Computed values

Li2PtH6 (lithium hexahydridoplatinate(IV)) (Fm-3m, No. 225), temperature: 300 by Boltzmann equation in r2SCAN => average phonon broadening relative to mode frequency at 300 K from the BTE with the r2SCAN functional 55.10 %